Calculated properties

According to rev-vdW-DF2 on r²SCAN+rVV10 geometries, one Xe atom in hydrogenated amorphous silicon carbonitride (SiCN:H) with 21% H (modelled as Si46N32C26H28) (at one cell's lowest site, centred 2.22 Å from the nearest atom of the undisturbed glass, closest contact Xe to H 2.30 Å) (remark: not checked against measurements; the glass is a bond-switching model) has a solution energy (relative to the free gas, negative if bound) of 1.00 eV.
According to rev-vdW-DF2, an ordered monolayer of the sulfonic acid C8H18O3S (R-SO3H → RSO3* + H*, R = octyl, H* on a surface anion) on bare Cu2O(111) (remark: this kind of calculation missed its lab check; a non-stoichiometric surface may be more stable; at one density or more, not every molecule is bonded to the surface; at one density or more, protons moved, so the layer isn't quite the equation's product; at one density or more, includes a rearrangement of the surface) has a grafting density that minimizes the energy per molecule (candidates 3.23 and 4.84) of 3.23 molecules/nm².
At the r²SCAN ΔSCF level, Sn_Ga-N_O in InGaZnO₄ (IGZO) (space group P2/m, no. 10) (Ga and Zn ordered in rows, charge 0, on the O site with 2 Ga at 1.88 to 2.15 Å and 2 Zn at 1.97 Å, atom: Sn with 4 O at 1.99 to 2.05 Å and 1 N at 2.06 Å, part of the defect) (remark: such values missed their lab check, which had only other elements) shows a Sn 3d binding energy minus that of tin substituting for gallium in charge state +1 of -1.01 eV, an initial-state term of ΔEB(Sn 3d) (reference: Sn on the Ga site, defect charge +1) of -0.92 eV and a final-state contribution to the Sn 3d core-level shift relative to Sn on the Ga site in charge state +1 of -0.09 eV.
At the scalar-relativistic CCSD(T) level, a pair of neutral Sr and Rh atoms in vacuum (lowest electronic state found, relative to the separate atoms) (remark: not checked against measurements) shows a pair interaction energy at an interatomic distance of 1.6 Å of 7.633 eV.
At the RPBE//r²SCAN+rVV10 level, the reaction AsH3(g) → AsH2* + H* (dissociative adsorption) at the two atoms of one dimer (bare Ge and bare Ge) on clean Ge(001)-2×1, strained by −3.0% in its plane (2.41 nm² cell) (remark: r2SCAN+rVV10 missed its lab check on barriers) shows an Ea from the adsorbed state of 0.76 eV, an energy of the transition state above the separated reactants of 0.59 eV and an activation energy of the reverse reaction of 1.52 eV.
According to PBEsol ΔSCF on r²SCAN+rVV10 geometries, a surface Hf atom (bonded to 4 O and 3 F; 2.7 Å below the adsorbate-free surface's top heavy atom) beside intact adsorbed SiMe3Cl on fluorinated monoclinic HfO2(-111), with 18.3 F per nm² (coverage 0.76 per nm²) (remark: its lab check passed, but had no case like this; the surface is metastable, as it has a lower form; its calibration, in a metal, may not carry over; a bond of the surface opens; less sure for a transition metal in a compound) has a Hf 4f7/2 BE (vs. E_vac of the adsorbate-free surface, one-point calibration to experiment) of 24.01 eV.
At the rev-vdW-DF2 level, an ordered monolayer of the alcohol C8H18O (R-OH → RO* + ½ H2, R = octyl) on Co(0001) (clean surface) (5.44 molecules per nm², 2 per cell) shows a number of gauche torsions along the tails, Ng of 0 per cell, a mean molecule–substrate bond count of 3 per molecule and an average O–Co bond length (molecule–surface) of 2.01 Å.
According to r²SCAN, an O atom (bonded to 1 In and 3 Zn; 3.48 Å from the defect) at an O vacancy holding one H (charge -1; as H on metal; the missing O was bonded to 4 Zn; nearest metals Zn at 1.8 Å, Zn at 1.9 Å, Zn at 2.2 Å, Zn at 2.8 Å and Zn at 3.4 Å) in amorphous In-Zn oxide (In:Zn = 1:5) (remark: such values missed their lab check; a learned potential made the glass; it may ionize in a larger cell; metals trap two of the electrons, and in HSE06 such forms are almost never as stable as charge +1) has a ¹⁷O quadrupole coupling constant (C_Q) of 0.94 MHz and an asymmetry parameter of the nuclear quadrupole interaction of 0.82.
At the r²SCAN+rVV10 level, a neutral As atom on Si's site in H-passivated Si(001)-(2×1) with −3.0% biaxial in-plane strain (2.22 nm² cell) shows a mean distance from arsenic in the sixth atomic layer to its bonded host neighbours of 2.39 Å, a mean length of the As atom's bonds to the host (in the ninth atomic layer) of 2.39 Å and a mean length of the As atom's bonds to the host (in the top atomic layer, without that site's H) of 2.40 Å.
At the PBE0-D3(BJ)//ωB97X-D3(BJ) level, gas-phase silyl group transfer between Al(CH₃)₂Cl and Si₂H₆ producing Al(SiH₃)(CH₃)Cl and SiH₃CH₃ (remark: not checked against measurements) shows a ΔH_rxn at 298 K of 3.3 kJ/mol.
According to r²SCAN+rVV10, germanium-doped tetragonal-phase ZrO₂ (P42/nmc), doping level 6.25% of cation sites (clamped to the polar phase's (111) plane at +3% biaxial strain, in its own lowest orientation, one quasi-random Zr30Ge2O64 cell) (remark: the tetragonal cell is distorted, and is tetragonal only on average) has an effective number of nearest neighbors of Ge of 4.0, an average bond length of Ge of 1.798 Å, an effective number of nearest neighbors of Zr of 6.3, an average bond length of Zr of 2.140 Å, an effective number of nearest neighbors of O of 2.9 and an average bond length of O of 2.103 Å.
According to transition-state theory on r²SCAN+rVV10, the reaction [C4H9S]* + Ta(NMe2)5 → NMe2* + [C4H9S]Ta(NMe2)4 (Ta(NMe2)5 = pentakis(dimethylamido)tantalum) at a full inhibitor layer of butanethiol (bound by BuSH → C4H9S* + ½ H2; 6.1 per nm²), less one molecule per cell, on bare Cu(111) (1.48 nm² cell, gas at 10 Pa) (remark: not checked against measurements; a surface atom is drawn up, over an unknown barrier; an inhibitor lifts off the surface, over an unknown barrier; from a constrained structure, not a true saddle; includes a rearrangement of the surface; the top may be a constrained point on the way into the layer; with estimated vibrations) has an Arrhenius activation energy of the reaction from the adsorbed state at 250 °C of 3.03 eV, a log10 of the first-order pre-exponential factor for reaction of the adsorbed species in s⁻¹ at 250 °C of 14.1, a log10 of the first-order rate constant for reaction of the adsorbed species, in s⁻¹, at 250 °C of -15.1 and a log10 of the reactive uptake coefficient at 250 °C of -30.0.
At the r²SCAN level, As substituting for Si at the Σ13 (510)[001] symmetric tilt grain boundary in diamond-cubic Si (charge +1, one solute atom per 1.51 nm²) (remark: not checked against measurements; no finite-size charge correction) shows an E_seg,min (from a bulk Si substitutional site, negative if bound) of -0.19 eV.
At the r²SCAN+rVV10//rev-vdW-DF2 level, gaseous Zr2(C6H15NSi)2(NMe2)4 in the saturated vapor over solid Zr2(C6H15NSi)2(NMe2)4 (C6H15NSi has SMILES CC(C)(C)[Si](C)(C)[N-2]) (molecular crystal, space group P21/c, 2 formula units per primitive cell) (remark: the same calculation in rev-vdW-DF2 missed its lab check on differences between like compounds; melting and decomposition are ignored; a very soft mode may overstate the entropy and pressure) shows a yi at T_sat(1 Torr) of 1.
At the GGA-PBEsol level, C diffusion along the Σ5 (310)[001] symmetric tilt grain boundary in fcc Rh (remark: the same calculation in r2SCAN missed its lab check) shows an energy change on segregation from the lowest-energy site in bulk Rh (negative if energetically favourable) of -0.82 eV.
According to HSE06 ΔSCF, the mean line of the regular O atoms inside the amorphous SiO2 on the channel's lower face in a stack of HfO₂/SiO₂ bilayer on (110) silicon (remark: one small model of the interface; includes this model's interface dipole) has an O 1s core-level shift relative to the mean binding energy inside the amorphous SiO₂ on the channel's top face of -0.12 eV.
At the GGA-PBEsol level, w-Al₀.₆₇Sc₀.₃₃N:Lu with Lu at 8.33% of cation sites (stress-free, one quasi-random Al28Sc16Lu4N48 cell) (remark: the same calculation in r2SCAN+rVV10 missed its lab check) shows an ε∞ perpendicular to c of 5.64 and a high-frequency dielectric constant parallel to the c axis of 5.94.
At the r²SCAN+rVV10 level, La,Ge-codoped m-HfO₂ (P21/c), 12.5% La and 6.25% Ge per cation site, compensating V_O on 3.12% of O sites (stress-free, one quasi-random Hf26La4Ge2O62 cell) (remark: the monoclinic phase is strongly distorted) shows an effective number of nearest neighbors of La of 6.4, an average bond length of La of 2.389 Å, an effective number of nearest neighbors of Hf of 6.4, an average bond length of Hf of 2.119 Å, an effective number of nearest neighbors of Ge of 5.3 and an average bond length of Ge of 1.902 Å.
According to PBEsol on rescaled r²SCAN geometries, Cl trapped at a vacancy of Ni in Ni3Al (space group Pm-3m) (Cl next to 4 Ni and 4 Al, including the vacancy's formation, Cl taken from Cl2 gas, removed Ni referred to the pure element) (remark: not checked against measurements; run without spin, though r2SCAN would give the crystal moments) has a heat of solution without zero-point correction of 1.86 eV and an impurity solution energy after r2SCAN zero-point correction of 1.89 eV.
According to r²SCAN+rVV10//rev-vdW-DF2, TiI₄ adsorbed on the (110) facet of Al₃Ti with Al as the terminating layer (remark: the same calculation in rev-vdW-DF2 missed its lab check; may include the slab's own magnetism) has an Ead (negative = bound) of -2.67 eV and a formation energy (reference species: Ti(s), HI(g), H₂(g)) of -7.44 eV.
According to HSE, an Oᵢ center in beta-silicon nitride (space group P6₃/m, no. 176) (charge -1, spin 1/2, about Cs symmetry, nucleus: Si with 4 N at 1.72 to 1.74 Å, 2.82 Å from the atom with the most spin, mean of 2 alike) (remark: this charge is never the stable one; the isotropic part lacks core polarization) has an isotropic ²⁹Si hyperfine parameter A_iso of 2.51 MHz and an anisotropic ²⁹Si hyperfine constant b (A∥ = a + 2b) of -0.82 MHz.
According to r²SCAN, diffusion of the N vacancy along the (11-22) twin boundary in WC-type TaN (remark: not checked against measurements) has a migration barrier along [11̄00] of 2.57 eV, a migration barrier along [112̄3̄] of 2.47 eV, a lowest-direction migration energy relative to bulk of -1.84 eV and a migration barrier in the easiest direction minus the bulk's, plus the segregation energy of -3.45 eV.
At the transition-state theory with Eckart tunneling on ωB97M-V//ωB97X-D3(BJ) level, the metathesis reaction TiF₄ + SiH(CH₃)₃ → TiHF₃ + SiF(CH₃)₃ in the gas phase (remark: not checked against measurements) shows a log10 of the ratio of reaction rate to collision rate at 100 °C in the high-pressure limit of -17.1, a log10 of the ratio of reaction rate to collision rate at 200 °C in the high-pressure limit of -14.5, a log10 of the ratio of reaction rate to collision rate at 300 °C in the high-pressure limit of -12.8 and a log10 of the ratio of reaction rate to collision rate at 400 °C in the high-pressure limit of -11.6.
According to scalar-relativistic Hartree-Fock, an isolated pair of neutral As and Xe atoms (lowest electronic state found, relative to the separate atoms) (remark: not checked against measurements) has a pair interaction energy at an interatomic distance of 2.2 Å of 4.496 eV, a pair interaction energy at an interatomic distance of 2.4 Å of 3.215 eV, a pair interaction energy at an interatomic distance of 2.6 Å of 2.285 eV, a pair interaction energy at an interatomic distance of 2.8 Å of 1.398 eV, a pair interaction energy at an interatomic distance of 3 Å of 0.848 eV and a pair interaction energy at an interatomic distance of 3.25 Å of 0.449 eV.